r2SCAN meta-GGA predicts that a Zn atom (bonded to 4 O; 3.53 Å from the defect) at interstitial H (charge -1; as a hydroxyl; nearest metals Zn at 2.3 Å, Zn at 2.3 Å, Zn at 2.5 Å, Zn at 2.5 Å and In at 2.6 Å) in amorphous In-Zn mixed oxide with a molar In-to-Zn ratio of 1:5 (remark: such values missed their lab check; a learned potential made the glass; it may ionize in a larger cell; metals trap two of the electrons, and in HSE06 such forms are almost never as stable as charge +1) has a ⁶⁷Zn quadrupole coupling C_Q (eQV_zz/h) of 33.2 MHz and an electric field gradient asymmetry parameter of 0.51.

ωB97M-V/SMD//B3LYP-D4 gives the third transition state in the aqueous cleavage of the Hf-O bond of Hf(OH)3-OZr(OH)3 (a cluster model of doped or mixed HfO2) by HF with H3O⁺ (3 further explicit waters, etchant at 1 mol/L, its parts already together, a path on which the metal first binds the new group; at this point: Hf-O breaks) a Wiberg bond order between the central Hf and the leaving O of 0.12.

DD-PBE0 on HSE06 geometries gives Ga on Zr's site next to La on Zr's site in monoclinic ZrO2 (P21/c) (charge -1, spin 1/2, about C1 symmetry, nucleus: Zr with 7 O at 2.07 to 2.22 Å, 2.18 Å from the atom with the most spin) (remark: this charge is never the stable one) an e²qQ/h (⁹¹Zr) of -19.9 MHz and a N↑ − N↓ in the atom's Voronoi cell of -0.006 electrons.

PBEsol ΔSCF on r²SCAN geometries gives Cl on O's site next to Cl on O's site in Cu2O (Pn-3m) (charge 0, atom: Cl with 6 Cu at 2.33 to 2.75 Å and 1 O at 2.84 Å, part of the defect) (remark: such values missed their lab check, which had only other elements; less sure, as charge may have moved towards the hole) a ΔE_B(Cl 2p) relative to Cl_O (q = +1) of -2.98 eV.